DFT results

r2SCAN run on Zr3TiTa6Si8 (P1) finished: formation energy = -0.82 eV/atom
r2SCAN run on ZrTiFe2Ir2Ga2 (P-4m2) finished: density = 11.48 g/cm³, mean distance to the nearest neighbour = 2.611 Å, lattice constant a = 4.287 Å, lattice constant c = 6.098 Å, mean distance from the Ga site to its 8 nearest neighbours = 2.631 Å
HSE06 run on Ag4SnSiS2Te4 (Cm), +2.4% uniaxial strain parallel to [010] finished: computed band gap = 0.85 eV
PBEsol run on Sb2S3, sheet, on the lattice of Sb2Se3 (remark: doubtful: it relaxed to a cell whose proportions differ from the given one's by over 8%) finished: electron affinity = 4.68 eV
vdW-DF-cx run on Pb2C (Fm-3m) finished: volume = 23.6 Å³/atom
BEEF-vdW run on Mg3Y2Co2 (Cmmm), +2.4% shear, axes [100] and [010] finished: density of states within about 0.2 eV of the Fermi level = 0.756 states/eV per atom, energy relative to the unstrained cell = 1.274 meV/atom, shear stress = 0.779 GPa
r2SCAN run on CaPt6B2 (P6/mmm), under 1.5 GPa finished: density of states within about 0.2 eV of the Fermi level = 0.283 states/eV per atom
HSE06 run on RbIBr2 (R-3m), +2.4% uniaxial strain along [0001], other dimensions held (remark: doubtful) finished: hole mass (harmonic mean over directions) = 2.290 m_e
MACE-MPA-0 (machine-learned potential) run on V6GaRh (Pm-3) finished: lowest optical phonon at the zone centre (negative if imaginary) = 85.56 cm⁻¹
PBEsol+U run on Au2TiF6 (P-31m) (remark: doubtful) finished: hole mass (harmonic mean over directions) = 2.463 m_e
PET-OMat-S (machine-learned potential) run on Zr3Hf3GeSi2 (P-62m) finished: formation energy = -0.68 eV/atom
WC run on PbRhO3 (P63/mmc), with the lattice vectors of BaRhO3 finished: computed band gap = 0.00 eV
r2SCAN run on Sc2InO (R-3m), at 4.5 GPa finished: lattice constant a = 3.240 Å, lattice constant c = 21.40 Å, density = 5.652 g/cm³, mean distance to the nearest neighbour = 2.419 Å, shortest distance from Sc to its first shell of neighbours = 2.217 Å, longest distance from Sc to its first shell of neighbours = 2.217 Å
HSE06 run on Cs2Li2RhO4 (Immm), +1% equibiaxial strain in (001) finished: computed band gap = 1.80 eV
PBEsol run on Cr3Ni (Pm-3n), -1% equibiaxial strain in (001) finished: density of states within about 0.2 eV of the Fermi level = 1.413 states/eV per atom, energy relative to the unstrained cell = 4.054 meV/atom, mean in-plane stress, positive in tension = -5.907 GPa
MGGAC run on Ba2Mg4GaSn3 (P-4m2) finished: computed band gap = 0.00 eV
PBEsol run on W6PtAl (Pm-3) (remark: doubtful) finished: density of states within about 0.2 eV of the Fermi level = 0.379 states/eV per atom
PBEsol run on Ba3NbFe2S9 (P-3m1) finished: density of states within about 0.4 eV of the Fermi level = 0.557 states/eV per atom, spin polarisation near the Fermi level = -31.57 %, largest spin moment on one atom = 2.650 μB
r2SCAN run on Pt2Ni3Ge4 (P3m1) finished: formation energy = -0.30 eV/atom
SevenNet-0 (machine-learned potential) run on La2CdO4 (Cmce) finished: volume = 16.5 Å³/atom
r2SCAN run on Ba3NiRu2Ir3As6 (F222), (100)-plane biaxial strain: +2.4%, cell clamped out of plane finished: mean distance to the nearest neighbour = 2.648 Å, shortest distance from Ir to its first shell of neighbours = 2.440 Å, longest distance from Ir to its first shell of neighbours = 2.445 Å
PBEsol run on PbNiC2O6 (R-3m), under 7.5 GPa (remark: doubtful: two programs disagree under PBEsol) finished: computed band gap = 0.56 eV
HSE06 run on La4Zn4Mg3In (Pm), with the lattice vectors of La4Zn4Al3In finished: density of states within about 0.4 eV of the Fermi level = 0.611 states/eV per atom
PBEsol run on Pd2Co3In2 (C2/m) (remark: without LO-TO splitting) finished: highest zone-center phonon = 251 cm-1
QSGW run on Al2SeSCl2 (Pm), -1.2% uniaxial strain along [010] finished: computed smallest direct gap = 6.270 eV, median energy of the optical transitions = 10.31 eV
r2SCAN+D3(BJ) run on HfSn4S8Se2 (C2/m) finished: electron effective mass = 0.96 m_e
evGW0@PBEsol run on Zn3P2O8 (P-1), under uniaxial strain of -2.25% in the [010] direction, other dimensions fixed (remark: doubtful: the pseudopotential, basis or grid may have caused an error) finished: computed smallest direct gap = 6.506 eV
PBEsol+DMFT run on C10H24Cu2N4O8 (P-1), under 4 GPa (remark: not the ground state) finished: largest lasting moment of a d shell in the paramagnet = 0.813 μB, largest instantaneous moment of a d shell = 0.917 μB
HSE06 run on MgP4O8 (P-1) finished: onset of strong absorption (10 per μm) = 3.980 eV, reflectance at 589 nm = 10.39 %, refractive index at 589 nm = 1.944, extinction coefficient at 589 nm = 0.103, refractive index at 193 nm = 2.121, extinction coefficient at 193 nm = 0.677
HSE06 run on Hg8S6TeSe (Pm) finished: computed smallest direct gap = 0.240 eV
r2SCAN run on C26H12Br4GaS14 (P21/m), -1.6% biaxial strain in the (001) plane finished: density of states within about 0.4 eV of the Fermi level = 0.050 states/eV per atom
LDA run on Sc3CoPb3Ge2 (P-62m) finished: computed band gap = 0.00 eV